Calculated properties

(-111) facet of monoclinic HfO2 hydroxylated to 2.3 terminal and 2.3 bridging OH sites per nm², band of the symmetric Mo-F stretch of F bonded to Mo (one mode per cell) at the reacting site after the step O-MoF5* + H2O → O-MoF4(OH)* + HF (earlier: MoF6 binds at O-H and loses F as HF), 1.3 nm² supercell by r²SCAN+rVV10 (remark: other bonds also changed, which the equation doesn't show; the product may have lower forms) → mean bond length ⟨r⟩ of the stretching bonds 1.858 angstrom, Cartesian force constant of the bonded pair projected onto the bond axis 22.4 eV/Å²